Calculated properties

compound & space group & method & result \\
\hline
CaBe₅P₄ & P6₃mc & r²SCAN & crystallographic density Dx 2.36 g/cc; decomposition energy (negative if stable) 51 meV per atom; cohesive energy 4.01 eV atom⁻¹ \\
Mn₅AgGe₄ & Pmm2 & r²SCAN & crystallographic density Dx 6.73 g/cc; decomposition energy (negative if stable) 67 meV per atom; cohesive energy 3.54 eV atom⁻¹; DOS(EF) 0.48 per eV per atom \\
TaPd₂Se₄ & Pmc2₁ & r²SCAN+rVV10 & crystallographic density Dx 7.59 g/cc; decomposition energy (negative if stable) 52 meV per atom; cohesive energy 4.61 eV atom⁻¹ \\
MnPtO₃ & R3c & r²SCAN+U & crystallographic density Dx 8.92 g/cc; decomposition energy (negative if stable) 153 meV per atom \\
Ni₂WO₅ & Cc & r²SCAN+U & crystallographic density Dx 7.30 g/cc; decomposition energy (negative if stable) 90 meV per atom \\
Na₂VCoH₆ & Fm-3m & r²SCAN+rVV10 & crystallographic density Dx 3.10 g/cc; decomposition energy (negative if stable) 107 meV per atom; cohesive energy 2.81 eV atom⁻¹; DOS(EF) 0.15 per eV per atom \\
Mo₉Ge & P4/m & r²SCAN & crystallographic density Dx 9.60 g/cc; decomposition energy (negative if stable) 312 meV per atom; cohesive energy 5.21 eV atom⁻¹; DOS(EF) 0.59 per eV per atom \\
Pd₂InSb & Pmn2₁ & r²SCAN & crystallographic density Dx 9.56 g/cc; decomposition energy (negative if stable) 11 meV per atom; cohesive energy 3.79 eV atom⁻¹; DOS(EF) 0.27 per eV per atom \\
AgInI₄ & I-4 & r²SCAN & crystallographic density Dx 4.67 g/cc; cohesive energy 2.26 eV atom⁻¹ \\
YBiCo₂Se₅ & P2₁/m & r²SCAN+rVV10 & crystallographic density Dx 5.96 g/cc; decomposition energy (negative if stable) 81 meV per atom; cohesive energy 4.16 eV atom⁻¹; DOS(EF) 0.18 per eV per atom \\
ordered In₀.₅Ga₂.₅N₂ & Cmc2₁ & r²SCAN & crystallographic density Dx 6.34 g/cc; decomposition energy (negative if stable) 143 meV per atom; cohesive energy 3.95 eV atom⁻¹; DOS(EF) 0.15 per eV per atom \\
TiSn2As4 & R-3m & r²SCAN+rVV10 & crystallographic density Dx 6.45 g/cc; decomposition energy (negative if stable) 235 meV per atom; cohesive energy 3.57 eV atom⁻¹; DOS(EF) 0.63 per eV per atom \\